Computed values

formula, space group, system, functional, remark, result, measured
Co2PtCu2 (110), No. 71, film thickness 8.4 Å, DFT-r2SCAN, -, ⟨dNN⟩ 2.480 Å; z_max − z_min of the slab's atomic positions 6.490 Å; separation of the closest pair of atoms 2.437 Å, -
Sr2Ir3AgGa4, No. 115, "Vac(Ir)^0 center (4-fold site), 30 atoms per supercell, pure elements as reference", r²SCAN+D3(BJ), doubtful: it includes the strain energy of another functional's geometry, defect formation enthalpy ΔHf 1.24 eV, -
2H-TaS2, -, "Hf(Ta) center, site fraction 1/8", r²SCAN+rVV10, "doubtful: the cells may differ in a second way, such as a distortion that only some of them made, so their differences needn't come from the stated change", density of electronic states g(E) within roughly 0.4 eV on either side of the Fermi level 0.518 states/eV per atom, -
Ni3Cu2Ga, Cmmm, "(100) surface, 7.3 Å film", DFT-r2SCAN, -, density of electronic states g(E) within roughly 0.2 eV on either side of the Fermi level 0.712 states/eV per atom, -
Co6Pd, I4/mmm, -, N12, -, net magnetization 1.42 μB per atom, -
Y4Rh2Au (10-11), No. 166, film thickness 12.4 Å, BEEF-vdW, -, work function φ 3.16 eV, -
In5Ga3Te2Se6, No. 156, -, HSE06+D3(BJ), -, calculated largest Eg near the Fermi energy 0.836 eV; calculated E_LUMO − E_HOMO 0.836 eV, -
Na3CrO4, -, "film, in (100) orientation,, roughly 10 angstroms thick, using the ordered phase's crystallographic axes, outermost oxygen atoms replaced by selenium", DFT-r2SCAN, -, ionization potential (IP) 5.07 eV, -
Ba2LaNbO6, C2/m, "Cd substituting for Nb, 1 in 4", SevenNet-l3i5+D3(BJ) (machine-learned potential), -, substitution energy 10.37 eV, -
Bi2Fe4O9, Pbam, "P substituting for O (site 1 of 4), 1 in 18", DFT-HSE06, "not the ground state; doubtful: the run may have ended in a false, metastable or unconverged electronic or spin state", calculated largest Eg near the Fermi energy 1.046 eV; calculated E_LUMO − E_HOMO 1.046 eV; net spin magnetisation per cell 35 Bohr magnetons, "undoped Bi2Fe4O9 (mullite-type, Pbam): optical gap 2.13 eV (powder, direct transition, calcined above 873 K, diffuse reflectance)"
Nb8Co12GaSiGe2, No. 156, -, PET-OMat-S (machine-learned potential), -, polycrystalline shear wave velocity 3.282 km s⁻¹; Debye temperature ΘD from the average sound velocity 461.2 K, -
FrKAg2Te2, P-3m1, "Bi substituting for Te, 1 in 8", DFT-r2SCAN, -, substitution energy 2.00 eV, -
NaHoS2, No. 166, -, DFT-PBEsol, not the ground state, maximum site-projected spin moment 3.820 Bohr magnetons, -
NbWMo2C2, No. 4, "H(i)^0 center, supercell of 24 atoms", r²SCAN+rVV10, -, density of electronic states g(E) within roughly 0.4 eV on either side of the Fermi level 0.458 states/eV per atom, -
B8C4SeS3, C2, -, DFT-r2SCAN, -, hole eff. mass (directional harmonic avg.) 0.326 m_e; optical transition energy (median) 7.549 eV; mixing energy relative to B2CS and B2CSe in the I-42d structure 11.62 meV atom⁻¹, -
Ti2NbSb, -, "(110) film, about 10 Å thick (on the ordered crystal's own axes)", DFT-PBEsol, -, cell length a 4.875 Å; lattice constant b 5.919 Å; ⟨dNN⟩ 2.740 Å; geometric thickness (center to center of the outermost atoms) 8.036 Å, -